Calculations on Sc2Pt4AlSi (space group Amm2) with r2SCAN yield a ħω_p (intraband, unscreened) of 3.67 eV, a minimum Drude plasma frequency over polarization directions of 2.37 eV, a lowest bulk plasmon energy of 13.41 eV, a percentage of solar radiation absorbed by an opaque slab of 50 %, a T_vis of a 10 nm film of 22 % and a hyperbolic spectral bandwidth Δ(ħω) of 0.00 eV.

Calculations on BaAuIn2Sn (space group Imm2) with r2SCAN yield a volume per atom of 28.1 Å³/atom.

With r2SCAN+rVV10 shifted to the HSE06 gap, we obtain for CuZnBr4 (space group I-4) a theoretical energy difference ΔE (absorption onset minus band gap) of 0.14 eV, an absorption threshold for vertical transitions at α = 10 μm⁻¹ of 2.19 eV, an optical absorption coefficient for vertical transitions at a wavelength of 589 nm of 5.8 per μm and a η_max of an ideal 0.5 μm thick solar cell (direct transitions only) of 20.6 %.

With r2SCAN, we obtain for BaCu2S3 (space group Immm) a CIELAB lightness L* of 65, a colour parameter a* of -5, a yellowness (b*) of 32 and a C* of 32.